DFT results

## In3GaAl2As2Sb4 (P1, #1)
HSE results
remark: doubtful: it includes the strain energy of another functional's geometry
energy relative to the composition-weighted average of Ga2AlAsSb2 and In2AlAsSb2 in their Cm forms: 0.391 meV per atom